First-principles data

formula  case  method  remark  result
unpassivated, adsorbate-free p(2x2) Ge(100) with asymmetric surface dimers  reaction Si3H8 → SiH2(SiH3)* + SiH3*, cell footprint 1.28 nm²  rev-vdW-DF2//r2SCAN+rVV10  not checked against measurements  reaction energy (from the separated reactants to the adsorbed products) -1.73 eV
bare TiN(100) slab  reaction [C4H9S]* + WOCl4 → Cl* + [C4H9S]WOCl3 at a full inhibitor layer of butanethiol (bound by BuSH → C4H9S* + ½ H2; 5.6 per nm²), cell footprint 1.78 nm²  optB88-vdW//r2SCAN+rVV10  not checked against measurements; other bonds change too; the reference layer relaxed to a lower form  reaction energy (from the separated reactants to the separated products) 0.76 eV
OH-terminated wz-CoO(0001), 5.7 bridge-bonded OH per nm², a model for cobalt's native oxide  reaction O-[C3H9Si]* + HfCl4 → O-HfCl3* + [C3H9Si]Cl at a full inhibitor layer of (dimethylamino)trimethylsilane (bound by SiMe3(NMe2) + H* → SiC3H9* + C2H7N; 2.8 per nm²), less one molecule per cell,, cell footprint 1.40 nm²  r2SCAN+rVV10  not checked against measurements  reaction energy (from the separated reactants to the adsorbed products) -1.86 eV; reaction energy (from the separated reactants to the separated products) -1.37 eV
bare Mo(110) slab  reaction CoCp2 → C10H9Co* + H* (by C-H scission; CoCp2 = bis(cyclopentadienyl)cobalt), cell footprint 1.12 nm²  optB88-vdW//r2SCAN+rVV10  not checked against measurements  reaction energy (from the separated reactants to the adsorbed products, with the surface annealed) -4.45 eV
bare W(110) slab  reaction WCl5 → WCl4* + Cl* at a full inhibitor layer of aniline (bound by aniline → C6H6N* + ½ H2; 2.7 per nm²), less one molecule per cell,, cell footprint 1.48 nm²  optB88-vdW//r2SCAN+rVV10  not checked against measurements  reaction energy (from the separated reactants to the adsorbed products) -4.48 eV
amorphous SiO2 with 4.1 OH per nm²  reaction O-[C3H9Si]* + NiCp2 → O-Ni(C5H5)* + [C3H9Si]C5H5 (NiCp2 = bis(cyclopentadienyl)nickel) at a full inhibitor layer of (dimethylamino)trimethylsilane (bound by SiMe3(NMe2) + H* → SiC3H9* + C2H7N; 2.8 per nm²), less one molecule per cell,, 1.45 nm² cell  HSE06-D3(BJ)//r2SCAN+rVV10  not checked against measurements; one patch of a glass that a learned potential made; the slab has a lower form  reaction energy (from the separated reactants to the adsorbed products) 1.67 eV
bare Cu(111) slab  reaction [C5H7O2]* + HfCp(OMe)3 → OMe* + [C5H7O2]Hf(C5H5)(OMe)2* (HfCp(OMe)3 = (cyclopentadienyl)trimethoxohafnium) at a full inhibitor layer of acetylacetone (enol) (bound by Hacac → C5H7O2* + ½ H2; 2.7 per nm²), cell footprint 1.48 nm²  r2SCAN+rVV10  not checked against measurements; a product has no bond to the surface, and might desorb  reaction energy (from the separated reactants to the adsorbed products) -0.91 eV
amorphous WO3 with 4.1 OH per nm² (a model of tungsten's native oxide), carrying the product of O-H* + Mo(MeCp)(CO)2(NO) → O-Mo(CO)2(NO)* + MeCpH  reaction Mo(CO)2(NO)* + H2 → MoH(CO)2(NO)* + H* (with that H on an atom that held the fragment), cell footprint 1.46 nm²  optB88-vdW//r2SCAN+rVV10  not checked against measurements; one patch of a glass that a learned potential made; the path was followed in a higher electronic state; the precursor's own reaction is doubtful  reaction energy (from the separated reactants to the adsorbed products) 0.97 eV
Si(100)-(2×1), with one H on each dimer atom, carrying the product of Mo(MeCp)(CO)2(NO) → Mo(MeCp)(CO)(NO)* + CO  reaction MoH(MeCp)(CO)(NO)* + H2 → MoH2(CO)(NO)* + MeCpH, cell footprint 1.18 nm²  ωB97M-V//r2SCAN+rVV10  not checked against measurements; other bonds change too  reaction energy (from the separated reactants to the adsorbed products) 1.37 eV; desorption energy of the gaseous product 1.79 eV
bare Ta(110)  reaction MoF6 → MoF4* + F* + F* (in which further bonds part too), 1.23 nm² cell  rev-vdW-DF2//r2SCAN+rVV10  not checked against measurements; other bonds change too  reaction energy (from the separated reactants to the adsorbed products) -7.02 eV
a-HfO₂ with an OH site density of 6.7 sites/nm²  reaction Hf(NMe2)4 → HfC8H24N4(H)* (in which the surface's O-H bond parts, with what it took from the surface in brackets; Hf(NMe2)4 = tetrakis(dimethylamido)hafnium) at a full inhibitor layer of benzoic acid (bound by PhCOOH + OH* → C7H5O2* + H2O; 5.0 per nm²), less one molecule per cell,, cell footprint 1.19 nm²  r2SCAN+rVV10  not checked against measurements; one patch of a glass that a learned potential made  reaction energy (from the separated reactants to the adsorbed products) -0.31 eV
amorphous MoO3 with 4.1 OH per nm² (a model of molybdenum's native oxide)  reaction O-H* + Mo(C6H6)2 → O-Mo(C6H6)(C6H6·H)*, 1.46 nm² cell  rev-vdW-DF2//r2SCAN+rVV10  not checked against measurements; a structure isn't fully relaxed; one patch of a glass that a learned potential made  reaction energy (from the separated reactants to the adsorbed products) -1.66 eV
H-terminated Si₀.₅Ge₀.₅(100)-(2×1) (one H per dimer atom)  reaction PH2(tBu) → PH(tBu)* + H* (PH2(tBu) = (tert-butyl)phosphine), cell footprint 1.22 nm²  r2SCAN+rVV10  not checked against measurements; one random arrangement of the alloy  reaction energy (from the separated reactants to the adsorbed products) -0.43 eV
bare Ru(0001) slab  reaction C12H28NSi* → CH2* + C11H26NSi* at a full inhibitor layer of (dimethylamino)dimethyl(octyl)silane (bound by SiMe2(nOct)(NMe2) → SiC12H28N* + ½ H2; 1.9 per nm²), cell footprint 1.57 nm²  optB88-vdW//r2SCAN+rVV10  r2SCAN+rVV10 missed its lab check on layers' densities and losses; some of the layer's molecules broke further as it was packed; the products may lie far above their lowest places; the reference surface relaxed to a lower form  reaction energy (to the adsorbed products) 0.20 eV
native-oxide model for ruthenium consisting of a disordered RuO₂ layer on Ru(0001) with 3.8 OH per square nanometre  reaction Mo(NMe2)4 → C8H23MoN4* + H* (by C-H scission; Mo(NMe2)4 = tetrakis(dimethylamido)molybdenum), cell footprint 1.57 nm²  r2SCAN+rVV10  not checked against measurements; a structure isn't fully relaxed; one patch of a glass that a learned potential made  reaction energy (from the separated reactants to the adsorbed products, with the surface annealed) -3.46 eV
bare NiSi(010) surface, indexed in Pnma with b as the shortest axis  reaction RuCp2 → Ru(C5H5)* + C5H5* (RuCp2 = bis(cyclopentadienyl)ruthenium), cell footprint 1.13 nm²  optB88-vdW//r2SCAN+rVV10  not checked against measurements; the path was followed in a higher electronic state; the slab has a lower form  reaction energy (from the separated reactants to the adsorbed products, with the surface annealed) -2.51 eV
Cu₂O(100) surface with 5.6 bridging OH per nm² (a model of copper's native oxide), on which O-H* + MoF₆ has given O-MoF₅* + HF, carrying that product  reaction MoF5* + H2 → MoHF4* + HF, cell footprint 1.43 nm²  optB88-vdW//r2SCAN+rVV10  not checked against measurements; the precursor's own reaction is doubtful  reaction energy (from the separated reactants to the adsorbed products) 1.07 eV
a-Al₂O₃ with 7.2 F/nm²  reaction F* + Hf(MeCp)2Me(OMe) → Me* + Hf(MeCp)2F(OMe) (Hf(MeCp)2Me(OMe) = methoxo(methyl)bis(methylcyclopentadienyl)hafnium), cell footprint 2.22 nm²  HSE06-D3(BJ)//r2SCAN+rVV10  not checked against measurements; one patch of a glass that a learned potential made; the slab has a lower form  reaction energy (from the separated reactants to the adsorbed products) -1.36 eV
β-Si₃N₄(0001) slab with surface densities of 6.0 nm⁻² for Cl and 6.0 nm⁻² for NH  reaction Cl* + RuO4 → RuO4Cl* (bound by one of its O in the place of that Cl), cell footprint 1.50 nm²  optB88-vdW//r2SCAN+rVV10  not checked against measurements  reaction energy (from the separated reactants to the adsorbed products) 0.05 eV
clean (001) surface of C54-TiSi₂  reaction Hf(MeCp)2Me(OMe) → Hf(MeCp)2(OMe)* + Me* (Hf(MeCp)2Me(OMe) = methoxo(methyl)bis(methylcyclopentadienyl)hafnium), cell footprint 1.57 nm²  RPBE//r2SCAN+rVV10  not checked against measurements; its electronic state is in doubt; other bonds change too; the slab has a lower form  reaction energy (from the separated reactants to the adsorbed products) 0.01 eV